{"formula": "low-density amorphous InGaZnO4 (5.24 g/cm³) with one O atom replaced by F", "case": "on a threefold O site with Ga (1.84, 1.84 Å) and Zn (2.04 Å) neighbors in the defect-free host, Fermi energy at the conduction band edge, with respect to ½F2 and ½O2", "xc": "HSE06 (relaxed in HSE06)", "remark": "a learned potential made the glass; not checked against measurements; one site in one model", "formation energy in charge state +1 [eV]": -0.34}
{"formula": "O-precovered Ru(0001) (7.9 O per nm²) with adsorbed SiH3", "case": "surface cell area 1.02 nm²", "xc": "rev-vdW-DF2", "remark": "this method missed its lab check on clean surfaces", "E_form using SiH4 gas and H2 gas as references [eV]": -1.70, "ΔΔE_ads vs. clean surface (positive = weaker binding) [eV]": 0.90}
{"formula": "RhO(cod) adsorbed on Rh(111)", "case": "cod: 1,5-cyclooctadiene", "xc": "RPBE//rev-vdW-DF2", "remark": "the same calculation in rev-vdW-DF2 missed its lab check", "formation energy relative to Rh(s), CH4(g), H2O(g) and H2(g) [eV]": 9.85}
{"formula": "Mo(CO)2 adsorbed on Mo(110) with a precoverage of 8.9 CO nm⁻²", "case": "surface cell area 1.12 nm²", "xc": "rev-vdW-DF2", "remark": "this method missed its lab check on clean surfaces; an adsorbed state may be short-lived", "formation energy relative to Mo(s), CH4(g), H2O(g) and H2(g) [eV]": 3.12, "ΔΔE_ads vs. clean surface (positive = weaker binding) [eV]": 1.14}